Computed values

Task: estimate the HSE result for the F_{O}–N_{O} complex in ZrSiO4 [I41/amd] (charge -1, spin 1/2, about Cs symmetry, nucleus: N with 1 Si at 1.63 Å and 2 Zr at 2.06 to 2.15 Å, part of the defect, 4.63 Å from the atom with the most spin) (remark: this charge is never the stable one).
Answer: isotropic ¹⁴N hyperfine coupling a -0.03 MHz, axial ¹⁴N hyperfine coupling b (A∥ = a + 2b) 0.05 MHz, quadrupole coupling eQVzz/h of ¹⁴N 0.64 MHz, field-gradient asymmetry η 0.12 and net spin on the atom (in its Voronoi cell) 0.000 electrons

Q: What does transition-state theory on HSE06-D3(BJ)//r2SCAN+rVV10 give for the reaction CH3* + H* → CH4(g) (recombinative desorption) at two bonded surface atoms (Al-CH3 and As-H) on otherwise clean GaAs(110) (1.35 nm² cell) (remark: r2SCAN+rVV10 missed its lab check on barriers; a higher saddle may lie on the way)?
A: The log10 of the rate constant of crossing the barrier in s⁻¹ (400 °C) is 2.0, the log10 of the rate constant of crossing the barrier in s⁻¹ (550 °C) is 4.0 and the log10 of the rate constant of crossing the barrier in s⁻¹ (700 °C) is 5.4.

Q: What does HSE give for the As_{Si}–C_{O} complex in α-quartz SiO2 [P3221] (total magnetic moment 0 μB for q = +1 and 1 μB for q = 0) (remark: it has rearranged away from the named sites; the same atoms are lower as another defect; such values missed their lab check)?
A: The relaxation energy (charge +1, from the geometry of charge 0) is 1.40 eV, the Huang Rhys factor (charge +1, from the geometry of charge 0) is 33, the effective phonon energy (charge +1, along the +1/0 configuration coordinate) is 36 meV, the relaxation energy (charge 0, from the geometry of charge +1) is 1.45 eV, the Huang Rhys factor (charge 0, from the geometry of charge +1) is 31 and the effective phonon energy (charge 0, along the +1/0 configuration coordinate) is 40 meV.

Q: What does rev-vdW-DF2//r2SCAN+rVV10 give for the etch step (*Si)2(*SiCl)SiCl + Cl(g) → (*Si)(*SiCl)SiCl2 + *Si• (Cl• breaking the Si-Si back bond; biaxially strained by +2%) on Si(100)(2×1)-Cl, one Cl atop each dimer atom (cell area 1.23 nm²) (remark: not checked against measurements; without the halogen atom's spin-orbit coupling)?
A: The adsorption energy before reaction (negative if bound) is -0.41 eV and the reaction energy (from the separated reactants to the product) is -1.53 eV.

Task: estimate the RPBE//rev-vdW-DF2 result for I(ads) on Mo3Si(110) (Si termination, Cl precoverage 8.9 nm⁻²) (A = 1.35 nm²) (remark: the same calculation in rev-vdW-DF2 missed its lab check on clean surfaces; the layer rearranges into a higher form than its reference, and a lower one may exist).
Answer: adsorption energy (negative if bound) -0.03 eV and change in adsorption energy from the clean surface (positive if weaker) 1.99 eV

Q: What does transition-state theory on rev-vdW-DF2//r2SCAN+rVV10 give for the reaction O-H* + TiCl4 → O-TiCl3* + HCl (first ligand exchange) on chlorinated α-Al2O3(0001) with 5.1 terminal Cl and 5.1 bridging OH per nm² (simulation cell of area 1.37 nm²) (remark: r2SCAN+rVV10 missed its lab check on barriers)?
A: The log10 of the rate of crossing the barrier in s⁻¹ (from the gas at 1 Torr, per free site, 100 °C) is -19.9, the log10 of the rate of crossing the barrier in s⁻¹ (from the gas at 1 Torr, per free site, 200 °C) is -15.2, the log10 of the rate of crossing the barrier in s⁻¹ (from the gas at 1 Torr, per free site, 300 °C) is -12.0, the log10 of the rate of crossing the barrier in s⁻¹ (from the gas at 1 Torr, per free site, 400 °C) is -9.8, the log10 of the rate constant of crossing the barrier in s⁻¹ (from the adsorbed state, 100 °C) is -11.4 and the log10 of the rate constant of crossing the barrier in s⁻¹ (from the adsorbed state, 200 °C) is -6.1.

Task: estimate the r²SCAN result for a Ga atom (bonded to 5 O; 3.23 Å from the defect) at interstitial H (charge +1; as a hydroxyl; nearest metals Zn at 2.4 Å, In at 2.7 Å, In at 2.8 Å, Zn at 2.9 Å and Ga at 3.2 Å) in non-crystalline In–Ga–Zn oxide with [In]:[Ga]:[Zn] = 1:4:1 (remark: not checked against measurements; a learned potential made the glass; without the cell's charged background, about 0.2 eV higher per unit of positive charge; with the core hole its sign may differ).
Answer: initial-state Ga 1s binding-energy shift (relative to its element's mean in the defect-free film) -0.07 eV and initial-state Ga 1s binding-energy shift (relative to the same atom without the defect) 0.13 eV

Q: What does LAK on r2SCAN geometries give for an O atom (bonded to 1 Ga and 3 Zn; to 1 Ga and 2 Zn without the defect; 3.08 Å from the defect) at interstitial H (charge -1; as H on metal; nearest metals Zn at 1.5 Å, Zn at 2.0 Å, Zn at 2.7 Å, Zn at 2.8 Å and Zn at 3.0 Å) in a-Ga-Zn-O (cation ratio Ga:Zn = 1:5) (remark: such values missed their lab check; a learned potential made the glass; usually not the lowest form at this charge)?
A: The quadrupole coupling C_Q of ¹⁷O is 3.55 MHz.

Q: What does HSE give for the point defect Pt_{i} in CaF2 [Fm-3m] (remark: the guest may have taken a host atom's site)?
A: The distance from the Pt atom to its nearest neighbour, F (charge +4) is 1.90 Å and the distance from the Pt atom to its nearest neighbour, F (charge +3) is 1.94 Å.

Task: estimate the CCSD(T)//ωB97X-D3(BJ) result for gaseous c-C4H3F5 (name: 1,1,2,2,3-pentafluorocyclobutane) (remark: not checked against measurements; the ion is at best metastable).
Answer: adiabatic electron affinity (the anion is much stretched) -0.46 eV and anion vertical detachment energy (the anion is much stretched) 2.66 eV

Q: What does LAK with a full core hole on r2SCAN geometries give for an O atom (neighbours Ga at 1.86 Å (which has 4 O), Ga at 2.09 Å (6 O), In at 2.19 Å (6 O), In at 2.40 Å (6 O)) in a-In-Ga-O (cation ratio In:Ga = 3:1) (1 eV broadening applied, energies calibrated with the experimental ZnO peak, for defect-free quenched realization 6 after reorganising to a lower-energy structure) (remark: such values missed their lab check; a learned potential made the glass)?
A: The peak energy of the O K-edge absorption (5th of 6 peaks) is 541.7 eV and the peak energy of the O K-edge absorption (6th of 6 peaks) is 546.4 eV.

Task: estimate the r²SCAN result for a Zn atom (bonded to 4 O; 3.94 Å from the defect) at interstitial H (charge -1; as H on metal; nearest metals Zn at 1.7 Å, Zn at 1.8 Å, Zn at 1.9 Å, Zn at 2.6 Å and Zn at 3.3 Å) in a-Ga-Zn-O (cation ratio Ga:Zn = 1:2) (remark: such values missed their lab check; a learned potential made the glass; usually not the lowest form at this charge).
Answer: quadrupole coupling C_Q of ⁶⁷Zn 26.5 MHz and field-gradient asymmetry η 0.15

Q: What does r2SCAN+rVV10 give for the band of the antisymmetric N-H stretch of weakly hydrogen-bonded NH2 bonded to Al (6 modes per cell) at the reacting site before the step N-H* + HfCl4 → N-HfCl3* + HCl on AlN(10-10), with one NH2 on each top Al and one H on each top N (0.9 nm² cell) (remark: not checked against measurements)?
A: The infrared intensity (per cell, field normal to the surface) is 1.8 km/mol.

Task: estimate the r²SCAN result for near-interfacial interstitial C in a stack of nitrided SiO2 on the polar faces of 4H-SiC (1.2 Å into the amorphous SiO2 from interface 1, the Si face, (0001), of 4H-SiC against nitrided SiO2, bonded to 1 C + 1 H at charge +2, bonded to 1 C + 1 H + 2 Si at charge -2) (remark: one site in one model; the defect moves or rebonds away from this site; not converged with the cell's size; the same calculation in HSE06 missed its lab check).
Answer: transition level above valence band of 4H-SiC (+2/+1) 0.25 eV

Task: estimate the GGA-PBEsol result for a 6-atom Sn cluster on Pt(111) (lowest form found, unreacted with the surface) (remark: the same calculation in r2SCAN+rVV10 missed its lab check; a larger cell may hold a lower, longer shape; the program warned about an electronic state).
Answer: binding energy per atom against free atoms (positive if bound) 5.03 eV

Q: What does GGA-PBEsol give for a single Mn adatom on Ru(0001), with a quarter layer of O in hcp hollows (2×2) (without surface reaction) (remark: the same calculation in r2SCAN+rVV10 missed its lab check)?
A: The binding energy against the free atom (positive if bound) is 3.49 eV.

Q: What does rev-vdW-DF2 give for the band of the symmetric Mo-C stretch of CH bonded to two C and two Mo (mixed with the Mo-C stretch of CH bonded to two C and Mo; skeletal bend at CH bonded to two C and two Mo; one mode per cell) at the reacting site before the step C5H5* → C5H4* + H* (earlier: Cp is adsorbed alone) on Mo(110) (clean) (simulation cell of 1.1 nm²)?
A: The mean length of the stretching bonds is 2.370 Å.

Task: estimate the HSE06 on r2SCAN geometries result for an H atom (of a hydroxyl; nearest O at 0.969 and 2.34 Å; its O has Ga at 1.87 Å (which has 4 O), Ga at 1.99 Å (5 O)) at interstitial H (charge +1; as a hydroxyl; nearest metals Ga at 2.4 Å, Ga at 2.5 Å, Ga at 2.6 Å, Ga at 3.0 Å and Ga at 3.4 Å) in amorphous In-Ga oxide (In:Ga = 1:5) (remark: such values missed their lab check, which had only other elements; a learned potential made the glass).
Answer: quadrupole coupling C_Q of ²H 0.287 MHz and field-gradient asymmetry η 0.05

Task: estimate the HSE result for the Cl_{O}–N_{O} complex in baddeleyite (ZrO2) (charge -1, spin 1/2, on the O site with 4 Zr at a mean 2.21 Å and the O site with 3 Zr at a mean 2.09 Å, about C1 symmetry, nucleus: O with 4 Zr at 2.15 to 2.28 Å, 3.75 Å from the atom with the most spin).
Answer: principal ¹⁷O hyperfine value (smallest in size) 1.65 MHz, principal ¹⁷O hyperfine value (middle in size) 1.81 MHz, principal ¹⁷O hyperfine value (largest in size) -5.49 MHz and core-polarization part of the isotropic ¹⁷O hyperfine coupling 1.53 MHz

Task: estimate the r2SCAN on HSE06 geometries result for the B_{Si}–N_{O} complex in sinoite (Si2N2O) (charge +1, spin 1/2, about C1 symmetry, nucleus: Si with 1 O at 1.60 Å and 3 N at 1.70 to 1.81 Å, 2.68 Å from the atom with the most spin).
Answer: net spin on the atom (in its Voronoi cell) 0.018 electrons

Q: What does r2SCAN on r2SCAN+rVV10 geometries give for a C atom (bonded to H and 2 C; one of 5 alike) of intact adsorbed aniline on pristine (10-10) facet of β-phase Si3N4 (areal coverage of 0.76 per square nanometer) (remark: at best metastable, as a reacted form is lower; a bond of the surface opens)?
A: The Bader charge of C (ground state) is 0.07 e and the range of the initial-state C 1s shifts over the like atoms (highest less lowest) is 0.64 eV.

Q: What does HSE give for the Al_{Si}–F_{C} complex in 4H-SiC (lowest-energy configuration for each charge state) (remark: not checked against measurements)?
A: The change in formation energy at a hydrostatic volume change of -1.5% (charge +2, Fermi level at the valence band top) is 144 meV, the change in formation energy at a hydrostatic volume change of +1.5% (charge +2, Fermi level at the valence band top) is -145 meV, the change in formation energy at -2% biaxial strain in the (001) plane (charge +2, Fermi level at the valence band top) is 431 meV, the change in formation energy at +2% biaxial strain in the (001) plane (charge +2, Fermi level at the valence band top) is -155 meV, the change in formation energy at -1% strain under uniaxial stress along [100] in the most favourable orientation (charge +2, Fermi level at the valence band top) is 169 meV and the change in formation energy at +1% strain under uniaxial stress along [100] in the most favourable orientation (charge +2, Fermi level at the valence band top) is -20 meV.

Task: estimate the HSE result for the point defect Sr_{Hf} in HfO2 [P42/nmc] (μi = μi(pure element) for every species) (remark: a hybrid suits this metal reservoir poorly; not checked against measurements).
Answer: formation energy with Fermi level in mid gap 3.61 eV, most stable charge with Fermi level in mid gap -2 e and formation energy with Fermi level at valence band top (charge -2) 9.95 eV

Task: estimate the LC-ωPBE-D3(BJ)/SMD//B3LYP-D4 result for Ti-N scission by H3PO4 at an oxidized Ti nitride surface (aqueous, cluster model Ti(OH)3-NH2) (1 M etchant, 3 more waters treated explicitly, bond from the metal to the incoming group forms first) (remark: this method missed its lab check; the metal has fewer neighbors than in many solids, so may react far more easily than its film; the metal may hold too few waters; ωB97M-V's barriers on metals are below measured ones).
Answer: Gibbs energy barrier at 25 °C (largest rise from the reactants or any minimum reached first) 47.2 kJ/mol and log10 of the Eyring rate per bond in s⁻¹ (25 °C, 1 mol/L of etchant) 4.5

Task: estimate the r2SCAN-D4/SMD//B3LYP-D4 result for the wet-etch step in which H3PO4 cleaves the Si-O bond of Si(C6H5)(OH)2-OSiH3, a cluster representing a low-κ film or a silane monolayer, in aqueous solution (3 additional explicit H₂O, etchant at 1 mol L⁻¹, alternative pathway (associative) rather than the lowest found) (remark: this method missed its lab check).
Answer: Gibbs energy barrier at 25 °C (largest rise from the reactants or any minimum reached first) 74.9 kJ/mol

Task: estimate the LC-ωPBE-D3(BJ)/SMD//B3LYP-D4 result for Al–O bond cleavage by HCl in the aluminum silicate cluster model Al(OH)2(H2O)-OSi(OH)3 in aqueous solution (3 additional explicit water molecules, 1 M preassociated etchant, incoming ligand binds to the metal first) (remark: this method missed its lab check; the metal has fewer neighbors than in many solids, so may react far more easily than its film; the metal may hold too few waters; ωB97M-V's barriers on metals are below measured ones; forms with a further bridge, which can be much lower, were left out).
Answer: Gibbs energy barrier at 25 °C (largest rise from the reactants or any minimum reached first) 57.8 kJ/mol and log10 of the Eyring rate per bond in s⁻¹ (25 °C, 1 mol/L of preassociated etchant) 2.7

Task: estimate the r2SCAN+rVV10 result for an unsupported 5-cation-layer Hf0.5Zr0.5O2 (101) slab cleaved from the tetragonal P42/nmc phase (hkl relative to a 3.6 Å × 3.6 Å × 5.2 Å cell, alternating Hf and Zr cation planes, each surface covered with 4 HF per 45 Å² cell) (remark: not checked against measurements; it may have no barrier to the lower form; sensitive to the arrangement of H; only metastable).
Answer: change from the bulk in the spacing between cation layers 1 and 2 (counted from the face with the higher vacuum level) 1.4 %, change from the bulk in the spacing between cation layers 2 and 3 (counted from the face with the higher vacuum level) 0.6 %, change from the bulk in the spacing between cation layers 3 and 4 (counted from the face with the higher vacuum level) 0.8 % and change from the bulk in the spacing between cation layers 4 and 5 (counted from the face with the higher vacuum level) 1.7 %

Q: What does transition-state theory on PBE0-D3(BJ) on r2SCAN+rVV10 geometries give for one Xe atom in H-containing amorphous SiBCN (8 at.% H, simulated as Si28B24N54C8H10) (remark: not checked against measurements; the glass is a bond-switching model; uncertain by an order of magnitude or more; a real film may be far more permeable; in some cells what the saddle joins is unconfirmed, or a structure isn't fully relaxed, or the barrier is only a lower bound for its path, or one of the path's saddles is unconfirmed, so the barrier may be too low)?
A: The log10 of the permeability in mol/(m s Pa) (dilute gas, 25 °C, median over 5 cells) is -65.2, the log10 of the permeability in mol/(m s Pa) (dilute gas, 200 °C, median over 5 cells) is -46.5 and the log10 of the permeability in mol/(m s Pa) (dilute gas, 400 °C, median over 5 cells) is -37.0.

Q: What does r2SCAN ΔSCF on r2SCAN+rVV10 geometries give for a C atom (in C6MoO5; bonded to O and Mo; C-O 1.18 Å, C-Mo 2.02 Å) of reacted Mo(CO)6 (split into C6MoO5 (on Si and Ti) and O (on Si and Ti)) on clean (001) face of TiSi2 in the C54 structure (areal coverage of 0.64 per square nanometer) (remark: not checked against measurements; the thin slab distorts; the surface is metastable, as it has a lower form; other products may be lower)?
A: The core-level C 1s binding-energy shift (relative to C bonded to O and Mo in gaseous hexacarbonylmolybdenum, after adding the adsorbate-free surface's work function) is -3.34 eV, the initial-state part of the C 1s shift (relative to C bonded to O and Mo in gaseous hexacarbonylmolybdenum, after adding the adsorbate-free surface's work function) is -0.28 eV and the final-state (screening) part of the C 1s shift (relative to C bonded to O and Mo in gaseous hexacarbonylmolybdenum, after adding the adsorbate-free surface's work function) is -3.06 eV.

Q: What does HSE06 on r2SCAN geometries give for interstitial Cu at the Te core of the Frank partial of interstitial type in CdTe [F-43m] (Burgers vector 1/3⟨111⟩, line along ⟨110⟩, fault plane (111), lowest core structure found, one defect per 18.5 Å of line) (remark: not checked against measurements)?
A: The most stable charge state (at the core, Fermi level at mid-gap) is 1 e and the most stable charge state (in the bulk, Fermi level at mid-gap) is 1 e.

Q: What does TASK on r2SCAN geometries give for F-substituted α-Ga2O3 (R-3c) ([F] = 2.6×10²¹ cm⁻³, 4.17% of O sites) (periodic charge-neutral doping, pristine r2SCAN lattice constants, SOC not included) (remark: not checked against measurements)?
A: The shift of the valence band edge on doping (aligned at the host's cores) is -0.081 eV, the spectral weight kept by the valence band edge is 90 %, the share of the valence band edge on F is 0.2 %, the shift of the conduction band edge on doping (aligned at the host's cores) is -0.231 eV, the spectral weight kept by the conduction band edge is 99 % and the share of the conduction band edge on F is 1.0 %.

Q: What does ωB97M-V/SMD//B3LYP-D4 give for NH3-assisted hydrolysis of the Si–N bond in the silicon oxynitride cluster model Si(OSiH3)(NH2)2-NHSiH3 in aqueous solution (3 additional explicit H₂O, etchant at 1 mol L⁻¹, associative reaction path) (remark: this method missed its lab check)?
A: The Gibbs energy of the reactant complex relative to the separated reactants (25 °C) is 25.2 kJ/mol, the Gibbs energy of the first transition state relative to the separated reactants (Si-O forms, 25 °C) is 50.3 kJ/mol, the Gibbs energy of the first intermediate relative to the separated reactants (adduct, 25 °C) is 47.6 kJ/mol, the Gibbs energy of the second intermediate relative to the separated reactants (adduct, 25 °C) is 47.2 kJ/mol, the Gibbs energy of the third intermediate relative to the separated reactants (adduct, 25 °C) is -4.4 kJ/mol and the Gibbs energy of the fourth transition state relative to the separated reactants (H transfer, 25 °C) is 49.1 kJ/mol.